Computed values

- BeTiSi (P6_3/mmc): DFT (r2SCAN) net spin moment 0.00 Bohr magnetons per atom
- Y4B5C4 (Immm): DFT (r2SCAN) net spin moment 0.00 Bohr magnetons per atom
- Ga2Pt2Sr (I4/mmm): DFT (r2SCAN) net spin moment 0.00 Bohr magnetons per atom
- Sc2N (R-3m): DFT (r2SCAN) net spin moment 0.00 Bohr magnetons per atom
- Ni2ZrSi (P63/mmc): DFT (r2SCAN) (remark: the magnetic order is undecided) net spin moment 0.06 Bohr magnetons per atom
- Pt3ScH (Pm-3m): DFT (r2SCAN) net spin moment 0.00 Bohr magnetons per atom
- ZnY2Ge2 (P4/mbm): DFT (r2SCAN) net spin moment 0.00 Bohr magnetons per atom
- Sn2HgS5 (P2_1/m): r2SCAN+rVV10 net spin moment 0.00 Bohr magnetons per atom
- HfNaF5 (C2/c): DFT (r2SCAN) net spin moment 0.00 Bohr magnetons per atom
- Bi2Po2Te (R-3m): rev-vdW-DF2 net spin moment 0.00 Bohr magnetons per atom
- AlMgLa3Se7 (P6_3): DFT (r2SCAN) net spin moment 0.00 Bohr magnetons per atom
- Sn2CaAs2 (R-3m): r2SCAN+rVV10 net spin moment 0.00 Bohr magnetons per atom